DFT results

MgZnO2 [Pmc21], (010) surface, 11.4 Å film; HSE06@PBE; electron affinity χ: 4.03 eV